At the r²SCAN level, tetragonal ordered TiGa$_{0.5}$Al$_{0.5}$ (P4/mmm) shows a bulk modulus of 125 GPa.
At the r2SCANh level, monoclinic Ag$_{24}$TaP$_7$Se$_{32}$ (Cm) shows an energy of formation of -0.23 eV/atom.
At the r²SCAN level, hexagonal Sc$_2$Mn$_3$Si (P6$_3$/mmc) (NSP calculation) shows a volume of 13.9 Å³/atom.
At the r²SCAN level, the (102) surface of ErZnAsSe (P4/nmm) shows a work function of 4.63 eV.
According to RPBE, the (001) surface plane of orthorhombic Ti$_4$GeN$_2$ (Cmcm) (slab: large) has an adsorption energy of H by RPBE of -1.20 eV.
According to r2SCAN+rVV10, trigonal BaAg$_2$Mn(AsO$_4$)$_2$ (P-3) has a bulk modulus of 91 GPa.
According to r²SCAN, the (21-30) surface plane of hexagonal ScCd$_3$ (P6$_3$/mmc) has a work function of 4.11 eV.
At the HSE06, as a correction to r2SCAN+rVV10 level, the (20-1) surface of Cu2ZnSiTeS3 (P1) shows an ionisation energy by HSE06 of 6.00 eV and an electron affinity by HSE06 of 3.57 eV.
At the r²SCAN level, cubic ordered Ta$_{0.75}$Nb$_{0.25}$ (Fm-3m) shows a density of 14.62 g/cm³, an energy above competing phases of 10 meV/atom, a cohesive energy of 7.57 eV/atom and a states at Fermi level of 1.27 per eV per atom.
According to r²SCAN, the V$_\text{N}^{0}$ defect in orthorhombic Sc$_2$ZrN (Immm) has a change of the net moment by a vacancy of 0.00 μB.
At the HSE06 level, tetragonal RbCa$_2$Ta$_3$O$_{10}$ (P4/mmm) shows a calculated least direct gap of 4.10 eV.
At the r2SCAN+U level, triclinic PbV$_{12}$O$_{30}$ (P1) shows a volume of 12.5 Å³/atom.